{"formula": "tetragonal Y₈Cu₃Au₃Zn₂", "sg": "I4/mmm, tetragonal", "xc": "BEEF-vdW", "remark": "doubtful: it includes the strain energy of another functional's geometry", "formation energy [eV/atom]": -0.50}
{"formula": "monoclinic Ag₂GeTe₃", "sg": "Cm, monoclinic", "case": "neutral antisite Te on the Ge sublattice (TeGe), 30-atom simulation cell", "xc": "PBEsol", "density of states within about 0.4 eV of the Fermi level [states/eV per atom]": 0.224}
{"formula": "tetragonal Mg₃PtAu₂(110) surface", "sg": "P4/mmm, tetragonal", "case": "9.0-Å-thick slab", "xc": "r²SCAN", "mean distance to the nearest neighbour [Å]": 2.724, "distance between the film's outermost nuclei [Å]": 6.965, "shortest distance between two atoms [Å]": 2.610}
{"formula": "antipolar orthorhombic zirconia(010) surface", "case": "10.0-Å-thick slab", "xc": "HSE06", "electron affinity [eV]": 2.98, "experiment": "ZrO2 (phase not stated): electron affinity 2.4 eV"}
{"formula": "trigonal In₃Cu₂Co₂Sb₃(11-20) surface", "sg": "P3m1, trigonal", "case": "8.3-Å-thick slab", "xc": "r²SCAN", "remark": "doubtful: it includes the strain energy of another functional's geometry", "surface energy [J/m2]": 0.86}
{"formula": "Pt₄Ni₅", "case": "film with its surfaces parallel to the (100) planes, ~8 Å thick ({110} of the parent cubic lattice), outermost Ni replaced by Cu", "xc": "HSE06", "calculated band gap [eV]": 0.00}
{"formula": "trigonal PtPd₃Te₈", "sg": "P-3m1, trigonal", "case": "Fe atom occupying a Pd lattice site (FePd) (site 2 of 2), sublattice concentration 1/9", "xc": "PBEsol", "density of states within about 0.4 eV of the Fermi level [states/eV per atom]": 0.480}
{"formula": "tetragonal indium bismuthide", "sg": "I4/m, tetragonal", "case": "neutral vacant Bi site (VBi), 24-atom simulation cell", "xc": "r²SCAN", "density of states within about 0.4 eV of the Fermi level [states/eV per atom]": 0.490}
{"formula": "orthorhombic Cs₄Cu₃AgO₄", "sg": "Fmm2, orthorhombic", "xc": "r2SCAN+D3(BJ)", "remark": "doubtful", "hole mass (harmonic mean over directions) [m_e]": 3.607}
{"formula": "ScPd2Cu", "sg": "I4/mmm", "case": "(100) surface, 4.0 Å film", "xc": "BEEF-vdW", "remark": "doubtful: it includes the strain energy of another functional's geometry", "surface energy [J/m2]": 1.49}
{"formula": "monoclinic Mo₂S₂SeTe", "sg": "C2/m, monoclinic", "case": "free-standing 2D crystal, 2 monolayers", "xc": "r2SCAN+rVV10", "hole mass (harmonic mean over directions) [m_e]": 2.335}
{"formula": "tetragonal Ni₉InSn₂", "sg": "P4/mmm, tetragonal", "case": "neutral vacant Sn site (VSn), 48-atom simulation cell", "xc": "PBEsol", "density of states within about 0.4 eV of the Fermi level [states/eV per atom]": 1.115, "spin polarisation near the Fermi level [%]": -21.26, "net spin moment of the cell [μB]": 6.183, "largest spin moment on one atom [μB]": 0.336}
{"formula": "rhombohedral BaIrRhCu", "sg": "R3m, rhombohedral", "xc": "r²SCAN", "lattice constant a [Å]": 4.366, "lattice constant c [Å]": 16.51}
{"formula": "monoclinic La₃Co₂Ga₃(010) surface", "sg": "C2/m, monoclinic", "case": "6.5-Å-thick slab", "xc": "PBEsol", "density of states within about 0.2 eV of the Fermi level [states/eV per atom]": 0.751}
{"formula": "triclinic HfZr₂S₃Te₃", "sg": "P1, triclinic", "case": "free-standing 2D crystal, 1L", "xc": "HSE06+D3(BJ)", "electron affinity [eV]": 4.86}
{"formula": "rutile tin dioxide", "case": "Na atom occupying a Sn lattice site (NaSn), Na doping level: 6.25%", "xc": "r²SCAN", "remark": "doubtful", "net spin moment of the cell [μB]": 3, "largest spin moment on one atom [μB]": 0.489}